Simulation summary

- ThNi2Ge2(103) surface (I4/mmm): r²SCAN r2SCAN-calculated energy of nondissociative adsorption of H2 -0.18 eV
- Rh3TlC(100) surface (Pm-3m): r²SCAN r2SCAN-calculated energy of nondissociative adsorption of H2 -0.35 eV
- Ti16N15 (P4/mmm), (001) surface: r²SCAN r2SCAN-calculated energy of nondissociative adsorption of H2 -0.15 eV
- Nd3Ag4Si4(121) surface (Immm): r²SCAN r2SCAN-calculated energy of nondissociative adsorption of H2 -0.18 eV